Simulation summary

Crystal; Case; Theory; Remark; Result
hydroxylated α-cristobalite SiO2(101) (single silanols, 4.9 OH/nm²); "C atom (in C3H8ClOSi; bonded to 3 H and C) of the adsorbed product of the step O-Si(nPr)Cl2* + H2O → O-Si(nPr)Cl(OH)* + HCl (earlier: Si(nPr)Cl3 binds at O-H and loses Cl as HCl), coverage 0.61 per nm²"; PBEsol ΔSCF on r²SCAN+rVV10 geometries; "not checked against measurements; the product may have lower forms"; core-level C 1s binding-energy shift (relative to C bonded to 3 H and C in gaseous Si(nPr)Cl3) -0.89 eV
bare Ru(0001); C atom (bonded to 2 H, and to 3 Ru of the surface) of intact adsorbed CH2, coverage 0.99 per nm²; RPBE ΔSCF on r²SCAN+rVV10 geometries; not checked against measurements; carbon 1s core-electron binding energy shift (ΔCEBE) from C bonded to 4 H in gaseous CH4, after addition of the work function of the surface without adsorbate -2.38 eV
hydroxylated (-111) surface of monoclinic HfO2 with 2.3 terminal and 2.3 bridging OH groups per nm²; "C atom (in C2H6HfO2; bonded to 3 H and O; C-O 1.40 Å) of the adsorbed product of the step O-H* + O-Hf(OMe)3* → (O)2Hf(OMe)2* + MeOH (earlier: Hf(OMe)4 monomer binds at O-H and loses OMe as MeOH), coverage 0.76 per nm²"; HSE06 ΔSCF on r²SCAN+rVV10 geometries; "not checked against measurements; the product may have lower forms"; C 1s binding energy shift relative to C bonded to 3 H and O in gas-phase Hf(OMe)4 -0.16 eV